{"compound": "Pt-Pd-Cu compound Pt4PdCu7", "space_group": "P-3m1", "system": "manganese substitutional on copper (site 1 of 4), Mn doping level: 3.57%", "method": "r2SCAN-L", "density of electronic states g(E) within roughly 0.4 eV on either side of the Fermi level [states/eV per atom]": 0.412, "spin polarization near the Fermi level [%]": -1.17, "total magnetization of the cell [Bohr magnetons]": 4.35, "highest spin magnetic moment among all atomic sites [Bohr magnetons]": 3.928}
{"compound": "silver rhodium fluoride (AgRhF5)", "space_group": "C2/c", "system": "neutral vacant rhodium site, 28-atom supercell, referenced to the pure elements", "method": "TM", "remark": "doubtful: it includes the strain energy of another functional's geometry", "E_f [eV]": 4.7}
{"compound": "RbEuO2", "space_group": "R-3m", "system": "neutral Eu vacancy, 28-atom cell, from the pure elements", "method": "HSE06", "remark": "doubtful: it includes the strain energy of another functional's geometry", "E_f [eV]": 12.3}
{"compound": "YSi2", "space_group": "P6/mmm", "method": "optB88-vdW", "density of electronic states g(E) within roughly 0.4 eV on either side of the Fermi level [states/eV per atom]": 0.529}
{"compound": "TaRuRhGe", "system": "(100) film, about 8 Å thick", "method": "rev-vdW-DF2", "work function Φ [eV]": 4.8}
{"compound": "Ni-Ag-Al compound Ni2AgAl3", "space_group": "P4/mmm", "system": "neutral nitrogen interstitial defect, 24-atom supercell, referenced to the pure elements", "method": "PBEsol", "remark": "doubtful", "E_f [eV]": 1.1}
{"compound": "zirconium nickel germanide (ZrNiGe)", "space_group": "P4/nmm", "method": "r2SCAN", "unit cell dimension a [angstrom]": 3.840, "cell length c [angstrom]": 6.422, "volumetric mass density [g/cm3]": 7.805, "average nearest-neighbour interatomic distance [angstrom]": 2.556, "shortest interatomic contact [angstrom]": 2.449}
{"compound": "Ag2SeSiTe2", "space_group": "Cmc21", "system": "(010) surface plane, 11.1 Å thick film", "method": "HSE06", "calculated band gap [eV]": 1.6}
{"compound": "ordered Sn0.25Ge0.75", "space_group": "Pmm2", "system": "(110) surface plane, H-terminated 7.1 Å slab", "method": "PBEsol", "surface energy γ relative to the bulk crystal and gas-phase H2 [J m⁻²]": 0.439}
{"compound": "Ga2In4Se3Te3", "space_group": "P3m1", "system": "neutral vacant selenium site (site 1 of 3), 36-atom supercell, referenced to the pure elements", "method": "r2SCAN+D3(BJ)", "E_f [eV]": 2.9}
{"compound": "copper fluoride (CuF3)", "space_group": "C2/m", "method": "HSE06+D3", "highest spin magnetic moment among all atomic sites [Bohr magnetons]": 1.190}
{"compound": "Au-Ag-Zn compound Au3Ag2Zn2", "space_group": "C2/m", "system": "copper substitutional on zinc, substituted fraction x = 1/8", "method": "MS-PBEl", "density of electronic states g(E) within roughly 0.4 eV on either side of the Fermi level [states/eV per atom]": 0.256}
{"compound": "Ca-Mg-Au compound Ca2MgAu", "space_group": "P4/mmm", "method": "SG4", "remark": "doubtful: it includes the strain energy of another functional's geometry", "ΔH_f [eV/atom]": -0.4}
{"compound": "BeAg2SnSe4", "space_group": "I-4", "system": "Bi substituting for Se, 1 in 16", "method": "EV93", "total magnetization of the cell [Bohr magnetons]": 1, "highest spin magnetic moment among all atomic sites [Bohr magnetons]": 0.311}
{"compound": "sodium calcium ruthenium oxide (NaCa3RuO6)", "space_group": "R-3c", "method": "vdW-DF2", "remark": "not the ground state", "highest spin magnetic moment among all atomic sites [Bohr magnetons]": 1.917}
{"compound": "yttrium germanide (Y5Ge3)", "space_group": "P63/mcm", "system": "lithium substitutional on germanium, Li doping level: 16.7%", "method": "r2SCAN", "density of electronic states g(E) within roughly 0.4 eV on either side of the Fermi level [states/eV per atom]": 0.725}